First-principles data

## antipolar orthorhombic Pbca ZrO2 with cation fractions of 3.12% barium and 6.25% tantalum, zero pressure, one Zr29Ta2BaO64 SQS
r²SCAN+rVV10 results
remark: not checked against measurements
calculated band gap (counting any defect levels): 3.7 eV

## α-cristobalite SiO2(101) with 4.9 single silanols per nm², reaction O-SiHCl2* + O3 → O-SiCl2(OOOH)* (oxidant's insertion; following O-H* + SiHCl3 → O-SiHCl2* + HCl; the grafted Si is bonded to one O of the surface), 1.63 nm² cell
RPBE//r²SCAN+rVV10 results
remark: not checked against measurements; its electronic state is in doubt; one determinant describes ozone poorly
activation barrier (from the adsorbed state): 0.33 eV
transition-state energy (relative to the separated reactants): 0.48 eV
reverse barrier: 3.20 eV
overall barrier (largest rise from any state to a later one): 0.48 eV

## H-transfer step from adsorbed CHCHCHC to the Pt(111) surface, CHCHCHC* → CCHCHC* + H*
RPBE//rev-vdW-DF2 results
activation barrier from the adsorbed reactant: 0.77 eV

## o-hafnia in Pca21, substitutional Fe impurity at the Hf site (Fe_Hf)
r²SCAN with HSE06 band edges results
remark: less sure for a partly filled d or f shell; a charge may not be stable; the host's gap may be too narrow; this method missed its lab check
transition level above valence band (+1/0): 1.13 eV
transition level below conduction band (+1/0): 4.96 eV
transition level above valence band (0/-1): 1.32 eV
transition level below conduction band (0/-1): 4.77 eV
transition level above valence band (-2/-3): 5.42 eV
transition level below conduction band (-2/-3): 0.66 eV